First-principles data

We ran GGA-PBEsol on BaPdZn2(001) in Cmcm (film thickness 11.3 Å) and found that its surface energy γ is 0.80 J/m2. When the (110) surface of Fe8Si in I4/mmm (10.3 Å film) is calculated with rMS-RPBEl (remark: doubtful: it includes the strain energy of another functional's geometry), the surface energy γ is 1.64 J/m2. We ran PET-OMat-S (machine-learned potential) on Ag5Al(11-20) in P-3m1 (film thickness 8.7 Å) and found that its surface energy γ is 0.84 J/m2. We ran PBEsol+D3 on the (100) surface of Cd2STe in Pmn21 (13.1 Å film) (remark: doubtful: it includes the strain energy of another functional's geometry) and found that its surface energy γ is 0.43 J/m2. When the (110) surface of Ni4Zn in I4/m (7.8 Å film) is calculated with GGA-PBEsol, the surface energy γ is 2.81 J/m2. We ran HISS on LaCu2F6(010) in C2/m (film thickness 8.1 Å) (remark: doubtful: it includes the strain energy of another functional's geometry) and found that its surface energy γ is 0.16 J/m2. We ran GGA-PBEsol on CsInBr3(010) in P-1 (film thickness 7.5 Å) and found that its surface energy γ is 0.11 J/m2. When SrRh2(10-10) in P63/mmc (film thickness 14.0 Å) is calculated with r²SCAN-L (remark: doubtful: it includes the strain energy of another functional's geometry), the surface energy γ is 1.04 J/m2. When CdZn3S3Te(010) in Cm (film thickness 5.9 Å) is calculated with r²SCAN, the surface energy γ is 0.29 J/m2. We ran r²SCAN on VW5Mo6(001) in Immm (film thickness 6.6 Å) and found that its surface energy γ is 3.35 J/m2. When the (100) surface of Pb3Sn2SSe4 in I4/mmm (4.2 Å film) is calculated with MACE-MPA-0 (machine-learned potential), the surface energy γ is 0.14 J/m2. When ScAsTe(010) in Pnma (film thickness 7.8 Å) is calculated with LDA (remark: doubtful: it includes the strain energy of another functional's geometry), the surface energy γ is 1.15 J/m2.